- MoB (molybdenum monoboride) (space group #141), at the r2SCAN equilibrium geometry: LAK + Boltzmann transport with a constant mean free path (remark: the same calculation in r2SCAN missed its lab check) initial slope dρ_H/dB of the ordinary Hall resistivity for B ∥ a at 295 K (negative if electron-like) -1.15 ×10⁻¹⁰ m³/C, RH (ordinary, B → 0, B ∥ c, T = 295 K, negative if electron-like) -0.677 ×10⁻¹⁰ m³/C, directionally averaged low-field Hall coefficient R0 at T = 295 K -0.994 ×10⁻¹⁰ m³/C
- CoGa3 (space group #136), at the r2SCAN equilibrium geometry: PBEsol + Boltzmann transport with a constant relaxation time (remark: the same calculation in r2SCAN missed its lab check on Hall coefficients for a constant mean free path; the mean Hall coefficient's sign depends on the scattering that is assumed) initial slope dρ_H/dB of the ordinary Hall resistivity for B ∥ a at 295 K (negative if electron-like) 1.34 ×10⁻¹⁰ m³/C, RH (ordinary, B → 0, B ∥ c, T = 295 K, negative if electron-like) -13.5 ×10⁻¹⁰ m³/C, directionally averaged low-field Hall coefficient R0 at T = 295 K -3.60 ×10⁻¹⁰ m³/C
- Bi3Sr (space group #221), at the r2SCAN equilibrium geometry: PBEsol + Boltzmann transport with a constant relaxation time (remark: the same calculation in r2SCAN missed its lab check on Hall coefficients for a constant mean free path; without dispersion, so weakly bound layers or chains may lie too far apart) initial slope dρ_H/dB of the ordinary Hall resistivity at 295 K (negative if electron-like) 1.22 ×10⁻¹⁰ m³/C
- BiPdSe (space group P213), r2SCAN structure: LAK + Boltzmann transport with a constant relaxation time (remark: the same calculation in r2SCAN missed its lab check on Hall coefficients for a constant mean free path; the mean Hall coefficient's sign depends on the scattering that is assumed) initial slope dρ_H/dB of the ordinary Hall resistivity at 295 K (negative if electron-like) -7.86 ×10⁻¹⁰ m³/C
- Pt2Ta (space group #63), crystal structure from r²SCAN, lattice constants ordered c < b < a: r2SCAN + Boltzmann transport with a constant mean free path (remark: this method missed its lab check) initial slope dρ_H/dB of the ordinary Hall resistivity for B ∥ a at 295 K (negative if electron-like) 2.48 ×10⁻¹⁰ m³/C, low-field Hall coefficient R0 for H ∥ b at T = 295 K 0.136 ×10⁻¹⁰ m³/C, RH (ordinary, B → 0, B ∥ c, T = 295 K, negative if electron-like) 1.17 ×10⁻¹⁰ m³/C, directionally averaged low-field Hall coefficient R0 at T = 295 K 1.26 ×10⁻¹⁰ m³/C
- ZrNiSi (space group Pnma), r2SCAN structure, axes b < a < c: r2SCAN + SOC + Boltzmann transport with a constant relaxation time (remark: the same calculation in r2SCAN missed its lab check on Hall coefficients for a constant mean free path) initial slope dρ_H/dB of the ordinary Hall resistivity for B ∥ a at 295 K (negative if electron-like) -97.7 ×10⁻¹⁰ m³/C, low-field Hall coefficient R0 for H ∥ b at T = 295 K 22.9 ×10⁻¹⁰ m³/C, RH (ordinary, B → 0, B ∥ c, T = 295 K, negative if electron-like) 70.5 ×10⁻¹⁰ m³/C, directionally averaged low-field Hall coefficient R0 at T = 295 K -1.46 ×10⁻¹⁰ m³/C
- CuGeZr (space group #62), r²SCAN geometry, b < a < c setting: HSE06 + Boltzmann transport with a constant mean free path (remark: the same calculation in r2SCAN missed its lab check) initial slope dρ_H/dB of the ordinary Hall resistivity for B ∥ a at 295 K (negative if electron-like) 3.21 ×10⁻¹⁰ m³/C, low-field Hall coefficient R0 for H ∥ b at T = 295 K 4.12 ×10⁻¹⁰ m³/C, RH (ordinary, B → 0, B ∥ c, T = 295 K, negative if electron-like) 0.916 ×10⁻¹⁰ m³/C, directionally averaged low-field Hall coefficient R0 at T = 295 K 2.75 ×10⁻¹⁰ m³/C
- AlLi2Rh (space group #216), at the r2SCAN equilibrium geometry: r2SCAN + SOC + Boltzmann transport with a constant relaxation time (remark: the same calculation in r2SCAN missed its lab check on Hall coefficients for a constant mean free path; the mean Hall coefficient's sign depends on the scattering that is assumed) initial slope dρ_H/dB of the ordinary Hall resistivity at 295 K (negative if electron-like) 0.128 ×10⁻¹⁰ m³/C
- Sr2N (distrontium nitride) (space group #166): PBEsol + Boltzmann transport with electron-phonon scattering (remark: the same calculation in r2SCAN missed its lab check on Hall coefficients for a constant mean free path; without dispersion, so weakly bound layers or chains may lie too far apart; so anisotropic that a polycrystal's value can lie far from the mean) initial slope dρ_H/dB of the ordinary Hall resistivity for B ∥ a at 295 K (negative if electron-like) -8.21 ×10⁻¹⁰ m³/C, RH (ordinary, B → 0, B ∥ c, T = 295 K, negative if electron-like) -5.68 ×10⁻¹⁰ m³/C, directionally averaged low-field Hall coefficient R0 at T = 295 K -7.37 ×10⁻¹⁰ m³/C, phonon-limited μH at 295 K (from directional averages) 81 cm²/(V s)
- Ga2LiPd (space group #225), at the r2SCAN equilibrium geometry: r2SCAN + Boltzmann transport with a constant relaxation time (remark: this method missed its lab check on Hall coefficients for a constant mean free path) initial slope dρ_H/dB of the ordinary Hall resistivity at 295 K (negative if electron-like) 1.25 ×10⁻¹⁰ m³/C
- H5La2 (space group #141), at the r2SCAN equilibrium geometry: PBEsol + Boltzmann transport with a constant mean free path (remark: the same calculation in r2SCAN missed its lab check; the mean Hall coefficient's sign depends on the scattering that is assumed) initial slope dρ_H/dB of the ordinary Hall resistivity for B ∥ a at 295 K (negative if electron-like) -3.85 ×10⁻¹⁰ m³/C, RH (ordinary, B → 0, B ∥ c, T = 295 K, negative if electron-like) 2.20 ×10⁻¹⁰ m³/C, directionally averaged low-field Hall coefficient R0 at T = 295 K -1.83 ×10⁻¹⁰ m³/C
- C15 HfMo2, at the r2SCAN equilibrium geometry: HSE06 + Boltzmann transport with a constant relaxation time (remark: the same calculation in r2SCAN missed its lab check on Hall coefficients for a constant mean free path) initial slope dρ_H/dB of the ordinary Hall resistivity at 295 K (negative if electron-like) 0.789 ×10⁻¹⁰ m³/C
- 1T-HfTe2 (space group P-3m1), r2SCAN structure: r2SCAN + Boltzmann transport with a constant mean free path (remark: this method missed its lab check; without dispersion, so weakly bound layers or chains may lie too far apart; its Fermi surface is small, so slight doping could change this greatly; it has a gap, or nearly one, in some functional, so may be no metal; the lattice has imaginary phonons at 295 K in one or more functionals; the mean Hall coefficient's sign depends on the scattering that is assumed; so anisotropic that a polycrystal's value can lie far from the mean) initial slope dρ_H/dB of the ordinary Hall resistivity for B ∥ a at 295 K (negative if electron-like) -421 ×10⁻¹⁰ m³/C, RH (ordinary, B → 0, B ∥ c, T = 295 K, negative if electron-like) 280 ×10⁻¹⁰ m³/C, directionally averaged low-field Hall coefficient R0 at T = 295 K -187 ×10⁻¹⁰ m³/C
- Cu4RbS3 (space group #123), at the r2SCAN equilibrium geometry: r2SCAN + Boltzmann transport with a constant relaxation time (remark: this method missed its lab check on Hall coefficients for a constant mean free path; so anisotropic that a polycrystal's value can lie far from the mean) initial slope dρ_H/dB of the ordinary Hall resistivity for B ∥ a at 295 K (negative if electron-like) 7.66 ×10⁻¹⁰ m³/C, RH (ordinary, B → 0, B ∥ c, T = 295 K, negative if electron-like) 3.88 ×10⁻¹⁰ m³/C, directionally averaged low-field Hall coefficient R0 at T = 295 K 6.40 ×10⁻¹⁰ m³/C
- SnP3 (tin triphosphide) (space group #166), at the r2SCAN equilibrium geometry: r2SCAN + SOC + Boltzmann transport with a constant relaxation time (remark: the same calculation in r2SCAN missed its lab check on Hall coefficients for a constant mean free path) initial slope dρ_H/dB of the ordinary Hall resistivity for B ∥ a at 295 K (negative if electron-like) -8.19 ×10⁻¹⁰ m³/C, RH (ordinary, B → 0, B ∥ c, T = 295 K, negative if electron-like) -5.30 ×10⁻¹⁰ m³/C, directionally averaged low-field Hall coefficient R0 at T = 295 K -7.23 ×10⁻¹⁰ m³/C
- Li2BaSi (space group Pmmn), r2SCAN structure, axes a < c < b: PBEsol + Boltzmann transport with a constant mean free path (remark: the same calculation in r2SCAN missed its lab check; the mean Hall coefficient's sign depends on the scattering that is assumed; so anisotropic that a polycrystal's value can lie far from the mean) initial slope dρ_H/dB of the ordinary Hall resistivity for B ∥ a at 295 K (negative if electron-like) -65.9 ×10⁻¹⁰ m³/C, low-field Hall coefficient R0 for H ∥ b at T = 295 K -53.8 ×10⁻¹⁰ m³/C, RH (ordinary, B → 0, B ∥ c, T = 295 K, negative if electron-like) 88.4 ×10⁻¹⁰ m³/C, directionally averaged low-field Hall coefficient R0 at T = 295 K -10.4 ×10⁻¹⁰ m³/C
- Lu5Ge3C (space group P63/mcm), r2SCAN structure: r2SCAN + Boltzmann transport with a constant mean free path (remark: this method missed its lab check; the bands' parts of the mean Hall coefficient nearly cancel, so unequal scattering could change even its sign; so anisotropic that a polycrystal's value can lie far from the mean) initial slope dρ_H/dB of the ordinary Hall resistivity for B ∥ a at 295 K (negative if electron-like) 10.4 ×10⁻¹⁰ m³/C, RH (ordinary, B → 0, B ∥ c, T = 295 K, negative if electron-like) -13.5 ×10⁻¹⁰ m³/C, directionally averaged low-field Hall coefficient R0 at T = 295 K 2.42 ×10⁻¹⁰ m³/C
- Ru2Sc (space group #194), at the r2SCAN equilibrium geometry: LAK + Boltzmann transport with a constant relaxation time (remark: the same calculation in r2SCAN missed its lab check on Hall coefficients for a constant mean free path; a component's sign depends on the scattering that is assumed; so anisotropic that a polycrystal's value can lie far from the mean) initial slope dρ_H/dB of the ordinary Hall resistivity for B ∥ a at 295 K (negative if electron-like) 2.66 ×10⁻¹⁰ m³/C, RH (ordinary, B → 0, B ∥ c, T = 295 K, negative if electron-like) 2.75 ×10⁻¹⁰ m³/C, directionally averaged low-field Hall coefficient R0 at T = 295 K 2.69 ×10⁻¹⁰ m³/C
- orthorhombic RuScSi, r²SCAN geometry, b < a < c setting: HSE06 + Boltzmann transport with a constant relaxation time (remark: the same calculation in r2SCAN missed its lab check on Hall coefficients for a constant mean free path; so anisotropic that a polycrystal's value can lie far from the mean) initial slope dρ_H/dB of the ordinary Hall resistivity for B ∥ a at 295 K (negative if electron-like) 0.464 ×10⁻¹⁰ m³/C, low-field Hall coefficient R0 for H ∥ b at T = 295 K 4.32 ×10⁻¹⁰ m³/C, RH (ordinary, B → 0, B ∥ c, T = 295 K, negative if electron-like) 3.06 ×10⁻¹⁰ m³/C, directionally averaged low-field Hall coefficient R0 at T = 295 K 2.61 ×10⁻¹⁰ m³/C
- AuPb2 (space group #140), at the r2SCAN equilibrium geometry: LAK + Boltzmann transport with a constant mean free path (remark: the same calculation in r2SCAN missed its lab check) initial slope dρ_H/dB of the ordinary Hall resistivity for B ∥ a at 295 K (negative if electron-like) -2.59 ×10⁻¹⁰ m³/C, RH (ordinary, B → 0, B ∥ c, T = 295 K, negative if electron-like) 1.17 ×10⁻¹⁰ m³/C, directionally averaged low-field Hall coefficient R0 at T = 295 K -1.34 ×10⁻¹⁰ m³/C
- Heusler Pt2ScSn, at the r2SCAN equilibrium geometry: PBEsol + Boltzmann transport with a constant mean free path (remark: the same calculation in r2SCAN missed its lab check; the lattice has imaginary phonons at 295 K in one or more functionals) initial slope dρ_H/dB of the ordinary Hall resistivity at 295 K (negative if electron-like) 0.091 ×10⁻¹⁰ m³/C
- AlAuY (space group #62), r²SCAN geometry, b < a < c setting: LAK + Boltzmann transport with a constant relaxation time (remark: the same calculation in r2SCAN missed its lab check on Hall coefficients for a constant mean free path; a component's sign depends on the scattering that is assumed; so anisotropic that a polycrystal's value can lie far from the mean) initial slope dρ_H/dB of the ordinary Hall resistivity for B ∥ a at 295 K (negative if electron-like) 6.87 ×10⁻¹⁰ m³/C, low-field Hall coefficient R0 for H ∥ b at T = 295 K 1.20 ×10⁻¹⁰ m³/C, RH (ordinary, B → 0, B ∥ c, T = 295 K, negative if electron-like) 3.25 ×10⁻¹⁰ m³/C, directionally averaged low-field Hall coefficient R0 at T = 295 K 3.77 ×10⁻¹⁰ m³/C
- WP2 (space group C2/m), r2SCAN structure, axes b < c < a: HSE06 + Boltzmann transport with a constant relaxation time (remark: the same calculation in r2SCAN missed its lab check on Hall coefficients for a constant mean free path; a component's sign depends on the scattering that is assumed; so anisotropic that a polycrystal's value can lie far from the mean) directionally averaged low-field Hall coefficient R0 at T = 295 K -8.89 ×10⁻¹⁰ m³/C
- Ge3IrLa (space group #107), at the r2SCAN equilibrium geometry: r2SCAN + SOC + Boltzmann transport with a constant relaxation time (remark: the same calculation in r2SCAN missed its lab check on Hall coefficients for a constant mean free path) initial slope dρ_H/dB of the ordinary Hall resistivity for B ∥ a at 295 K (negative if electron-like) 1.73 ×10⁻¹⁰ m³/C, RH (ordinary, B → 0, B ∥ c, T = 295 K, negative if electron-like) 3.44 ×10⁻¹⁰ m³/C, directionally averaged low-field Hall coefficient R0 at T = 295 K 2.30 ×10⁻¹⁰ m³/C
- tetragonal dimolybdenum boride (space group #140), at the r2SCAN equilibrium geometry: r2SCAN + Boltzmann transport with a constant mean free path (remark: this method missed its lab check; the lattice has imaginary phonons at 295 K in one or more functionals) initial slope dρ_H/dB of the ordinary Hall resistivity for B ∥ a at 295 K (negative if electron-like) -1.60 ×10⁻¹⁰ m³/C, RH (ordinary, B → 0, B ∥ c, T = 295 K, negative if electron-like) -0.194 ×10⁻¹⁰ m³/C, directionally averaged low-field Hall coefficient R0 at T = 295 K -1.13 ×10⁻¹⁰ m³/C
- LiSr2Ge3 (space group Fmmm), r2SCAN structure, axes a < b < c: PBEsol + Boltzmann transport with a constant relaxation time (remark: the same calculation in r2SCAN missed its lab check on Hall coefficients for a constant mean free path; the mean Hall coefficient's sign depends on the scattering that is assumed; so anisotropic that a polycrystal's value can lie far from the mean) initial slope dρ_H/dB of the ordinary Hall resistivity for B ∥ a at 295 K (negative if electron-like) -0.562 ×10⁻¹⁰ m³/C, low-field Hall coefficient R0 for H ∥ b at T = 295 K -26.1 ×10⁻¹⁰ m³/C, RH (ordinary, B → 0, B ∥ c, T = 295 K, negative if electron-like) 27.9 ×10⁻¹⁰ m³/C, directionally averaged low-field Hall coefficient R0 at T = 295 K 0.414 ×10⁻¹⁰ m³/C
- Ge4Na3Pt4 (space group #217), at the r2SCAN equilibrium geometry: r2SCAN + SOC + Boltzmann transport with a constant relaxation time (remark: the same calculation in r2SCAN missed its lab check on Hall coefficients for a constant mean free path) initial slope dρ_H/dB of the ordinary Hall resistivity at 295 K (negative if electron-like) 0.242 ×10⁻¹⁰ m³/C
- Cs (caesium) (space group #194): r2SCAN + Boltzmann transport with electron-phonon scattering (remark: this method missed its lab check on Hall coefficients for a constant mean free path) initial slope dρ_H/dB of the ordinary Hall resistivity for B ∥ a at 295 K (negative if electron-like) -7.81 ×10⁻¹⁰ m³/C, RH (ordinary, B → 0, B ∥ c, T = 295 K, negative if electron-like) -7.46 ×10⁻¹⁰ m³/C, directionally averaged low-field Hall coefficient R0 at T = 295 K -7.69 ×10⁻¹⁰ m³/C, phonon-limited μH at 295 K (from directional averages) 110 cm²/(V s)
- Ir3La7 (space group #186), at the r2SCAN equilibrium geometry: HSE06 + Boltzmann transport with a constant relaxation time (remark: the same calculation in r2SCAN missed its lab check on Hall coefficients for a constant mean free path) initial slope dρ_H/dB of the ordinary Hall resistivity for B ∥ a at 295 K (negative if electron-like) 7.11 ×10⁻¹⁰ m³/C, RH (ordinary, B → 0, B ∥ c, T = 295 K, negative if electron-like) 25.9 ×10⁻¹⁰ m³/C, directionally averaged low-field Hall coefficient R0 at T = 295 K 13.4 ×10⁻¹⁰ m³/C
- hexagonal hafnium diboride, at the r2SCAN equilibrium geometry: r2SCAN + Boltzmann transport with a constant mean free path (remark: this method missed its lab check) initial slope dρ_H/dB of the ordinary Hall resistivity for B ∥ a at 295 K (negative if electron-like) -17.0 ×10⁻¹⁰ m³/C, RH (ordinary, B → 0, B ∥ c, T = 295 K, negative if electron-like) -10.1 ×10⁻¹⁰ m³/C, directionally averaged low-field Hall coefficient R0 at T = 295 K -14.7 ×10⁻¹⁰ m³/C
- SrZn11 (space group I41/amd), r2SCAN structure: r2SCAN + SOC + Boltzmann transport with a constant relaxation time (remark: the same calculation in r2SCAN missed its lab check on Hall coefficients for a constant mean free path; the mean Hall coefficient's sign depends on the scattering that is assumed) initial slope dρ_H/dB of the ordinary Hall resistivity for B ∥ a at 295 K (negative if electron-like) -1.47 ×10⁻¹⁰ m³/C, RH (ordinary, B → 0, B ∥ c, T = 295 K, negative if electron-like) -0.757 ×10⁻¹⁰ m³/C, directionally averaged low-field Hall coefficient R0 at T = 295 K -1.23 ×10⁻¹⁰ m³/C
- LuPPt (space group #187), at the r2SCAN equilibrium geometry: r2SCAN + Boltzmann transport with a constant relaxation time (remark: this method missed its lab check on Hall coefficients for a constant mean free path; the lattice has imaginary phonons at 295 K in one or more functionals; a component's sign depends on the scattering that is assumed) initial slope dρ_H/dB of the ordinary Hall resistivity for B ∥ a at 295 K (negative if electron-like) 0.265 ×10⁻¹⁰ m³/C, RH (ordinary, B → 0, B ∥ c, T = 295 K, negative if electron-like) 12.8 ×10⁻¹⁰ m³/C, directionally averaged low-field Hall coefficient R0 at T = 295 K 4.45 ×10⁻¹⁰ m³/C